First-principles data

| crystal | space group | case | method | formation energy [eV] |
|---|---|---|---|---|
| Al2O3 | R3m | Al_i⁰ center, 35-atom supercell, Al-rich conditions | PET-OMat-S+D3(BJ) (machine-learned potential) | 6.20 |
| Hf2Rb2O5 | P4/mmm | V_O⁰ center (6-fold site), vs. pure elements, 36 atoms/cell | DFT-PBE | 6.34 |